DFT results

Within BEEF-vdW, SnGeTe3 [P-31m] is found to have a density of states within about 0.2 eV of the Fermi level of 0.455 states/eV per atom, a shear modulus (Hill average) of 8.00 GPa, a Young's modulus (Hill average) of 20.95 GPa, an elastic constant C11 of 45.70 GPa, an elastic constant C12 of 18.47 GPa and an elastic constant C13 of 10.30 GPa. Within DFT (PBEsol), the (110) surface of YAgCu [I4mm] (10.0 Å film) is found to have a density of states within about 0.2 eV of the Fermi level of 0.511 states/eV per atom. NbSn2(101) surface [#140] (d_slab = 6.5 Å) was studied in optPBE-vdW (remark: doubtful: the cells may differ in a second way, such as a distortion that only some of them made, so their differences needn't come from the stated change), where its density of states within about 0.2 eV of the Fermi level equals 0.785 states/eV per atom. Within DFT-LDA, MgGaAs(100) surface [#5] (d_slab = 11.1 Å) is found to have a density of states within about 0.2 eV of the Fermi level of 0.086 states/eV per atom. Au2CuSn4 [#12] was studied in hybrid DFT (HSE06), where its density of states within about 0.2 eV of the Fermi level equals 0.290 states/eV per atom. Within DFT (PBEsol), Cu2SiSe3(010) surface [#44] (d_slab = 11.5 Å) is found to have a density of states within about 0.2 eV of the Fermi level of 0.082 states/eV per atom. HfTe4(110) surface [#124] (d_slab = 13.8 Å) was studied in r2SCAN+rVV10, where its density of states within about 0.2 eV of the Fermi level equals 0.178 states/eV per atom. A (110) film of OsAl (approximately 11 Å thick) was studied in PBEsol+SOC, where its density of states within about 0.2 eV of the Fermi level equals 0.817 states/eV per atom. The (10-10) surface of Sc3Ru3Ge2Si [P-62m] (12.0 Å film) was studied in WC, where its density of states within about 0.2 eV of the Fermi level equals 0.526 states/eV per atom. The (110) surface of AuCu2 [I4/mmm] (10.8 Å film) was studied in WC, where its density of states within about 0.2 eV of the Fermi level equals 0.323 states/eV per atom. Within DFT (PBEsol), Fe5Co4Pd(110) surface [#83] (d_slab = 9.0 Å) is found to have a density of states within about 0.2 eV of the Fermi level of 0.825 states/eV per atom, a spin polarisation near the Fermi level of -61.78 % and a largest spin moment on one atom of 3.053 μB. Ir2Sn3(010) surface [#15] (d_slab = 12.0 Å) was studied in hybrid DFT (HSE06), where its density of states within about 0.2 eV of the Fermi level equals 0.292 states/eV per atom.